Crystal, Case, Method, Remark, Vacuum level at the polarization's positive face minus that at its negative face [eV], "Change in ionisation energy from the bare film (from the bulk band edge, mean of both faces) [eV]"
"substrate-free Hf0.5Zr0.5O2 film with a thickness of 3 cation layers, cut parallel to the (111) plane of the polar Pca21 crystal", "c as the polar axis, Hf layers alternating with Zr layers, 45 Å² surface cell with 1 H⁺ bound to the negative side and 1 OH⁻ to the positive side", r2SCAN+rVV10, not checked against measurements; sensitive to the arrangement of H, 0.42, -0.60